DFT results

1. hydrogen-containing amorphous carbon (36 at.% H, cell formula C96H54), one Xe atom, TS geometry, diffusion bottleneck of a single cell, 21-atom C ring, center 1.62 Å from the nearest atom of the guest-free host, shortest contact d(Xe–H) = 2.14 Å: r2SCAN+rVV10 (remark: the glass is a bond-switching model) net Bader charge of the xenon atom 0.10 e, maximum displacement d_max of any glass atom 1.25 Å, glass-network distortion energy ΔE_dist 1.83 eV
2. organosilicate glass (SiCOH) with CH3/Si = 1/3 (Si30C10O55H30 model), one Xe atom, guest at the saddle point, in the migration bottleneck of one glass model, centred 1.43 Å from the nearest atom before gas insertion, tightest contact Xe to H 2.93 Å: r2SCAN+rVV10 (remark: the glass is a bond-switching model; the top is approximate, as no saddle converged) net Bader charge of the xenon atom 0.03 e, maximum displacement d_max of any glass atom 1.70 Å, glass-network distortion energy ΔE_dist 0.29 eV
3. Si4O5N2 glass, one Xe atom, TS geometry, bottleneck site of one supercell, within a ring formed by 7 Si, 2 N and 5 O atoms, centred 1.6 Å from the closest atom of the undistorted network, shortest contact Xe···O = 2.56 Å: r2SCAN+rVV10 (remark: a learned potential made the glass) net Bader charge of the xenon atom 0.07 e, maximum displacement d_max of any glass atom 1.27 Å, glass-network distortion energy ΔE_dist 3.25 eV
4. Si(111) with a full monolayer of H, one bound to each top Si atom, Xe atom (no bond to the surface) of reacted XeF2 (split into Xe (with no bond to the surface), F (on Si) and HF (with H from the slab, with no bond to the surface)), at a coverage of 0.87/nm²: r2SCAN on r2SCAN+rVV10 geometries (remark: other products may be lower) initial-state Bader charge of Xe (no core hole) 0.01 e, q_Bader(Xe) with the core hole (hole charge included) 0.98 e, adsorbate's uptake of Bader electrons in response to core ionisation (overstates the charge transfer) 0.05
5. β-Si3N4(0001) surface with 6.0 NH2 and 6.0 NH groups per nm², Xe atom (no bond to the surface) of reacted XeF2 (split into Xe (with no bond to the surface), F (with no bond to the surface) and F (on Si)), at a coverage of 0.67/nm²: r2SCAN on r2SCAN+rVV10 geometries (remark: other products may be lower) initial-state Bader charge of Xe (no core hole) 0.01 e, q_Bader(Xe) with the core hole (hole charge included) 0.96 e, adsorbate's uptake of Bader electrons in response to core ionisation (overstates the charge transfer) 0.06
6. amorphous SiO2 of low density, one Xe atom, at one cell's lowest site, centred 3.59 Å from the nearest atom of the undisturbed glass, closest contact Xe to O 3.61 Å, at rest: r2SCAN+rVV10 (remark: the glass is a bond-switching model) net Bader charge of the xenon atom 0.03 e, maximum displacement d_max of any glass atom 0.02 Å, glass-network distortion energy ΔE_dist 0.00 eV
7. amorphous Si28B6P4O75 (BPSG, 3 B : 2 P : 14 Si), one Xe atom, at rest in the deepest energy well of a single cell, centered 2.97 Å from the closest atom of the undisturbed matrix, with a closest contact of 3.24 Å between Xe and O: r2SCAN+rVV10 (remark: the glass is a bond-switching model) net Bader charge of the xenon atom 0.04 e, maximum displacement d_max of any glass atom 0.27 Å, glass-network distortion energy ΔE_dist 0.05 eV
8. amorphous porous organosilicate (SiCOH) with a 2:3 molar ratio of methyl groups to silicon (Si27C18O45H54 structural model), one Xe atom, at rest in the deepest energy well of a single cell, centered 2.48 Å from the closest atom of the undisturbed matrix, with a closest contact of 3.18 Å between Xe and H: r2SCAN+rVV10 (remark: the glass is a bond-switching model) net Bader charge of the xenon atom 0.02 e, maximum displacement d_max of any glass atom 0.85 Å, glass-network distortion energy ΔE_dist 0.03 eV
9. amorphous sp²-bonded BN, one Xe atom, at one cell's lowest site, centred 3.22 Å from the nearest atom of the undisturbed glass, closest contact Xe to B 3.23 Å, at rest: r2SCAN+rVV10 (remark: the glass is a bond-switching model) net Bader charge of the xenon atom 0.03 e, maximum displacement d_max of any glass atom 0.06 Å, glass-network distortion energy ΔE_dist 0.01 eV